First-principles data

According to r2SCAN+rVV10, a surface O atom (bonded to 2 Hf, and to Ti of the adsorbate; 0.5 Å below the adsorbate-free surface's top heavy atom) beside intact adsorbed TiI4 on hydroxylated monoclinic HfO2(-111) surface (2.3 terminal OH/nm², 2.3 bridging OH/nm²) (0.76 nm⁻² coverage) (remark: a bond of the surface opens) has a shortest bond length O-Hf of 2.18 Å, a longest bond length O-Hf of 2.41 Å and a bond length O-Ti (to the adsorbate) of 1.74 Å.